First-principles data

Task: estimate the r2SCAN result for tetragonal MgFePt6 in P4/mmm, #123.
Answer: ρ_calc 17.41 g cm⁻³, energy relative to the most stable decomposition products -6 meV per atom, cohesive energy Ec 5.53 eV per atom and D(EF) 0.75 per eV per atom

Q: What does r2SCAN give for CrB-type niobium monoboride?
A: The ρ_calc is 7.54 g cm⁻³, the energy relative to the most stable decomposition products is -49 meV per atom, the cohesive energy Ec is 7.14 eV per atom and the D(EF) is 0.23 per eV per atom.
Experiment gives it a density of 7.57 g/cm³ (δ, orthorhombic, theoretical density).

Q: What does r2SCAN give for tetragonal MgC2 (magnesium acetylide) in P42/mnm, #136?
A: The ρ_calc is 2.10 g cm⁻³, the energy relative to the most stable decomposition products is 310 meV per atom and the cohesive energy Ec is 5.34 eV per atom.
When MgC2 (P42/mnm) is measured, the density is 2.1 g/cm³ (tetragonal).

Task: estimate the r2SCAN result for cubic TiTaRu2 in Fm-3m, #225.
Answer: ρ_calc 11.87 g cm⁻³, energy relative to the most stable decomposition products 29 meV per atom, cohesive energy Ec 6.92 eV per atom and D(EF) 0.78 per eV per atom